According to r²SCAN, delta-Ni₂Al₃ (space group P-3m1) (remark: without LO-TO splitting) has a highest-frequency Γ mode without LO–TO splitting of 388 cm⁻¹.
At the r²SCAN level, tetragonal Na₃SbS₄ shows a highest linear electro-optical (Pockels) coefficient of 4.55 pm/V, a (n³r)_max of 40.6 pm/V and a max. EO figure of merit n³r/εr (εr parallel to the field) of 3.62 pm/V.